SnAl₄Sb₂Te (I-4)
functional: r2SCAN+rVV10
theoretical density: 4.19 g/cm³
formation energy ΔE_cp relative to the most competing phases: 46 meV per atom
crystal binding energy relative to isolated atoms: 3.50 eV/atom